Computed values

ZnSiN2 (R-3m), +1.5% uniaxial strain along [0001], other dimensions held; r²SCAN; E_strained − E_unstrained: 3.163 meV/atom; axial stress under uniaxial loading (tensile positive): 7.798 GPa
Cd5 Se1 Te4 (R3m, rhombohedral), -1% biaxial strain in the (0001) plane; PET-OMat-S (machine-learned potential); E_strained − E_unstrained: 1.427 meV/atom; mean in-plane normal stress in the tension-positive convention: -0.672 GPa
CdAs2 (I4122), -1.5% biaxial strain in the (110) plane; GGA-PBEsol; E_strained − E_unstrained: 4.065 meV/atom; mean in-plane normal stress in the tension-positive convention: -1.672 GPa
SrGeF6 (Fm-3m), +2.4% biaxial strain in the (111) plane, other dimensions held; r2SCAN+SOC; E_strained − E_unstrained: 7.172 meV/atom; mean in-plane normal stress in the tension-positive convention: 2.430 GPa
As1 Ga2 In2 Sb3 (Pmm2, orthorhombic), +2% biaxial strain in the (100) plane, other dimensions held; rev-vdW-DF2; E_strained − E_unstrained: 7.674 meV/atom; mean in-plane normal stress in the tension-positive convention: 1.882 GPa
Ga1 In1 N4 Sc2 (R3m, rhombohedral), +2.4% uniaxial strain along [0001], other dimensions held; r²SCAN; E_strained − E_unstrained: 8.136 meV/atom; axial stress under uniaxial loading (tensile positive): 9.916 GPa
Ga2 O3 (R3m, rhombohedral), -1.5% biaxial strain in the (0001) plane, other dimensions held; GGA-PBEsol; E_strained − E_unstrained: 8.568 meV/atom; mean in-plane normal stress in the tension-positive convention: -8.845 GPa
MgCdZnO3 (P3m1), -1.5% biaxial strain in the (0001) plane; r²SCAN; E_strained − E_unstrained: 3.826 meV/atom; mean in-plane normal stress in the tension-positive convention: -3.031 GPa
S4 Sn1 Ti1 (P-3m1, trigonal), +0.75% biaxial strain in the (0001) plane; r2SCAN+D3(BJ); E_strained − E_unstrained: 1.196 meV/atom; mean in-plane normal stress in the tension-positive convention: 1.240 GPa
Au4 Ti1 (I4/m, tetragonal), +2.4% biaxial strain in the (110) plane, other dimensions held; mBEEF; E_strained − E_unstrained: 20.20 meV/atom; mean in-plane normal stress in the tension-positive convention: 7.523 GPa
Ag1 Cd2 In1 S4 (I-42m, tetragonal), -4.5% biaxial strain in the (001) plane; r²SCAN; E_strained − E_unstrained: 15.51 meV/atom; mean in-plane normal stress in the tension-positive convention: -2.279 GPa
P2 Sn1 Zn1 (P-4m2, tetragonal), +1.6% biaxial strain in the (001) plane, other dimensions held; r²SCAN; E_strained − E_unstrained: 5.823 meV/atom; mean in-plane normal stress in the tension-positive convention: 2.587 GPa
rocksalt KF, +1.6% biaxial strain in the (111) plane; r²SCAN; E_strained − E_unstrained: 1.095 meV/atom; mean in-plane normal stress in the tension-positive convention: 0.774 GPa
Al2 S3 (C2/m, monoclinic), -3% biaxial strain in the (001) plane, other dimensions held; rVV10; E_strained − E_unstrained: 17.43 meV/atom; mean in-plane normal stress in the tension-positive convention: -4.367 GPa
Hf1 S6 Sn1 Zr1 (Cm, monoclinic), +2% biaxial strain in the (001) plane, other dimensions held; r2SCAN+D3(BJ); E_strained − E_unstrained: 9.159 meV/atom; mean in-plane normal stress in the tension-positive convention: 3.076 GPa
Cs1 F5 K2 Rb2 (C2/m, monoclinic), -3% uniaxial strain along [001]; r²SCAN; E_strained − E_unstrained: 1.562 meV/atom; axial stress under uniaxial loading (tensile positive): -0.732 GPa
I (P2/c), -1% biaxial strain in the (001) plane; rVV10; E_strained − E_unstrained: 0.291 meV/atom; mean in-plane normal stress in the tension-positive convention: -0.111 GPa
YScInN3 (P3m1), -2% biaxial strain in the (0001) plane; LDA; E_strained − E_unstrained: 13.84 meV/atom; mean in-plane normal stress in the tension-positive convention: -9.263 GPa
Al1 F6 Y1 (Fm-3m, cubic), -1.5% biaxial strain in the (001) plane; LDA; E_strained − E_unstrained: 6.423 meV/atom; mean in-plane normal stress in the tension-positive convention: -4.740 GPa
MgZn3O4 (P-4m2), +2% biaxial strain in the (001) plane; PET-OMat-S (machine-learned potential); E_strained − E_unstrained: 3.304 meV/atom; mean in-plane normal stress in the tension-positive convention: 2.143 GPa
Al2 As1 In2 P3 (R3m, rhombohedral), -1% uniaxial strain along [0001]; GGA-PBEsol; E_strained − E_unstrained: 0.881 meV/atom; axial stress under uniaxial loading (tensile positive): -1.201 GPa
ε-FeSi, +3% biaxial strain in the (001) plane; GGA-PBEsol; E_strained − E_unstrained: 25.25 meV/atom; mean in-plane normal stress in the tension-positive convention: 12.01 GPa
Ba1 Mg1 O8 S2 (R-3, rhombohedral), +2.4% biaxial strain in the (10-10) plane; r²SCAN; E_strained − E_unstrained: 4.770 meV/atom; mean in-plane normal stress in the tension-positive convention: 2.408 GPa
scheelite-type ScVO4, +1.5% biaxial strain in the (001) plane; GGA-PBEsol; E_strained − E_unstrained: 4.665 meV/atom; mean in-plane normal stress in the tension-positive convention: 4.694 GPa